First-principles data

amorphous HfO2 with 6.7×10¹⁴ OH/cm², H2O adsorbed on a full inhibitor layer of pivalic acid (bound by tBuCOOH + OH* → C5H9O2* + H2O; 3.3 per nm²), 1.19 nm² surface unit cell | transition-state theory on rev-vdW-DF2//r2SCAN+rVV10 (remark: r2SCAN+rVV10 missed its lab check on layers' densities and losses; includes a rearrangement of the surface; one patch of a glass that a learned potential made) | Arrhenius activation energy of molecular desorption at 250 °C: 0.71 eV | base-10 logarithm of the rate constant for desorption of the intact molecule in s⁻¹ at 150 °C: 8.2 | base-10 logarithm of the rate constant for desorption of the intact molecule in s⁻¹ at 250 °C: 9.9 | base-10 logarithm of the rate constant for desorption of the intact molecule in s⁻¹ at 350 °C: 11.0 | base-10 logarithm of the rate constant for desorption of the intact molecule in s⁻¹ at 450 °C: 11.7
a-SiO2 (F coverage: 4.1 nm⁻²), bis(cyclopentadienyl)ruthenium adsorbed, 1.45 nm² surface unit cell | transition-state theory on ωB97M-V//r2SCAN+rVV10 (remark: not checked against measurements; one patch of a glass that a learned potential made; the slab has a lower form) | Arrhenius activation energy of molecular desorption at 250 °C: 0.56 eV | base-10 logarithm of the rate constant for desorption of the intact molecule in s⁻¹ at 150 °C: 9.4 | base-10 logarithm of the rate constant for desorption of the intact molecule in s⁻¹ at 250 °C: 10.7 | base-10 logarithm of the rate constant for desorption of the intact molecule in s⁻¹ at 350 °C: 11.6 | base-10 logarithm of the rate constant for desorption of the intact molecule in s⁻¹ at 450 °C: 12.2